{"formula": "K6NiC8", "sg": "I4/mmm", "xc": "r²SCAN+rVV10", "crystal density [g/cc]": 1.66, "energy above the convex hull of competing phases [meV atom⁻¹]": 316, "cohesive energy [eV per atom]": 4.52}
{"formula": "Al2TeO6", "sg": "Pbcn", "xc": "DFT (r2SCAN)", "crystal density [g/cc]": 5.40, "energy above the convex hull of competing phases [meV atom⁻¹]": 35, "cohesive energy [eV per atom]": 5.29}
{"formula": "NbTeI3", "sg": "P2/c", "xc": "r²SCAN+rVV10", "crystal density [g/cc]": 5.59, "energy above the convex hull of competing phases [meV atom⁻¹]": -17, "cohesive energy [eV per atom]": 3.28}
{"formula": "Be2GeO4", "sg": "Pnma", "xc": "DFT (r2SCAN)", "crystal density [g/cc]": 3.92, "cohesive energy [eV per atom]": 5.64, "experimental value": "Be2GeO4 (R-3): density = 3.868 g/cm³"}
{"formula": "Ta9MnFe10Sb10", "sg": "P-4m2", "xc": "DFT (r2SCAN)", "crystal density [g/cc]": 11.10, "energy above the convex hull of competing phases [meV atom⁻¹]": 26, "cohesive energy [eV per atom]": 5.06, "DOS at the Fermi level [per eV per atom]": 0.07}
{"formula": "GdBO3", "sg": "R-3c", "xc": "DFT (r2SCAN)", "crystal density [g/cc]": 5.78, "energy above the convex hull of competing phases [meV atom⁻¹]": 43, "cohesive energy [eV per atom]": 7.01}
{"formula": "PbMgSe2", "sg": "R-3m", "xc": "r²SCAN+rVV10", "crystal density [g/cc]": 6.57, "cohesive energy [eV per atom]": 3.61}
{"formula": "Ag3CdGa2", "sg": "P-62m", "xc": "DFT (r2SCAN)", "crystal density [g/cc]": 9.05, "energy above the convex hull of competing phases [meV atom⁻¹]": 48, "cohesive energy [eV per atom]": 2.55, "DOS at the Fermi level [per eV per atom]": 0.25}
{"formula": "CuVF5", "sg": "C2/c", "xc": "DFT (r2SCAN)", "crystal density [g/cc]": 4.02, "energy above the convex hull of competing phases [meV atom⁻¹]": 1, "cohesive energy [eV per atom]": 4.51}
{"formula": "YCu3S3", "sg": "R-3", "xc": "DFT (r2SCAN)", "crystal density [g/cc]": 5.10, "energy above the convex hull of competing phases [meV atom⁻¹]": -3, "cohesive energy [eV per atom]": 4.54, "experimental value": "YCu3S3 (trigonal, P-3): density = 4.7 g/cm³ (pycnometric)"}
{"formula": "La3NdNi2Ti2O12", "sg": "P-1", "xc": "r²SCAN+U", "crystal density [g/cc]": 6.60, "energy above the convex hull of competing phases [meV atom⁻¹]": 12}
{"formula": "Mg2Cu2SnGe", "sg": "P-4m2", "xc": "DFT (r2SCAN)", "crystal density [g/cc]": 5.55, "energy above the convex hull of competing phases [meV atom⁻¹]": 47, "cohesive energy [eV per atom]": 3.21, "DOS at the Fermi level [per eV per atom]": 0.34}
{"formula": "Mg3Cu8Sn", "sg": "R3m", "xc": "DFT (r2SCAN)", "crystal density [g/cc]": 6.85, "energy above the convex hull of competing phases [meV atom⁻¹]": 10, "cohesive energy [eV per atom]": 3.41, "DOS at the Fermi level [per eV per atom]": 0.38}
{"formula": "RhVO4", "sg": "P2/c", "xc": "r²SCAN+U", "crystal density [g/cc]": 6.10, "energy above the convex hull of competing phases [meV atom⁻¹]": 34, "DOS at the Fermi level [per eV per atom]": 0.06}
{"formula": "Ti4TaN5", "sg": "I4/m", "xc": "DFT (r2SCAN)", "crystal density [g/cc]": 7.55, "energy above the convex hull of competing phases [meV atom⁻¹]": 46, "cohesive energy [eV per atom]": 6.84, "DOS at the Fermi level [per eV per atom]": 0.40}
{"formula": "Pb3BiNiNb3O13", "sg": "P3_1", "xc": "DFT (r2SCAN)", "crystal density [g/cc]": 7.68, "energy above the convex hull of competing phases [meV atom⁻¹]": 17, "cohesive energy [eV per atom]": 5.54}